{"compound": "rhombohedral ordered LaCsSe0.25S0.75Te", "space_group": "R3m", "method": "SG4", "enthalpy of mixing ΔH_mix from the R3m end members LaCsSeTe and LaCsSTe [meV atom⁻¹]": 1.158}
{"compound": "monoclinic ordered LaCsSe0.5S0.5Te", "space_group": "Pm", "method": "MN15", "remark": "doubtful: it includes the strain energy of another functional's geometry", "enthalpy of mixing ΔH_mix from the R3m end members LaCsSeTe and LaCsSTe [meV atom⁻¹]": 1.539}